Simulation summary

| formula | space group | functional | result |
|---|---|---|---|
| neodymium dioxymonocyanamide | P-3m1, No. 164 | r2SCAN | effective hole mass parallel to the ab plane 3.5 m_0; effective mass of holes in the c direction 2.4 m_0 |
| chromium(II) phosphate | P-1, No. 2 | r2SCAN+U | hole effective mass at 2° from the b axis 4.7 m_0; hole effective mass at 4° from the normal to the bc plane 9.1 m_0 |